DFT results

When CuGe4Se3Te2 in I4mm (at 2 GPa) is calculated with DFT-r2SCAN, the unit-cell edge length a is 3.961 angstrom, the unit-cell edge length c is 28.48 angstrom, the calculated density is 6.290 g/cm³, the mean nearest-neighbour distance is 2.595 angstrom, the shortest center-to-vertex distance in the Cu coordination polyhedron is 2.630 angstrom and the d_max from Cu to its first coordination shell is 2.802 angstrom.
We ran DFT-HSE06 on Cu4ZnCdSn2S8 in C2 (under biaxial strain of +2% in the (001) plane) and found that its unit-cell edge length a is 7.927 angstrom, its lattice parameter b is 11.26 angstrom, its unit-cell edge length c is 7.665 angstrom, its calculated density is 4.494 g/cm³, its mean nearest-neighbour distance is 2.375 angstrom and its shortest center-to-vertex distance in the Sn coordination polyhedron is 2.421 angstrom.
We ran HSE06+D3 on LuScH2Br4 in P-6m2 and found that its unit-cell edge length a is 3.663 angstrom, its unit-cell edge length c is 14.30 angstrom, its calculated density is 5.412 g/cm³ and its mean nearest-neighbour distance is 2.466 angstrom.
When ZnPbGe4N2 in P-6m2 is calculated with r2SCAN+rVV10, the unit-cell edge length a is 3.075 angstrom, the unit-cell edge length c is 17.19 angstrom, the calculated density is 6.973 g/cm³ and the mean nearest-neighbour distance is 2.356 angstrom.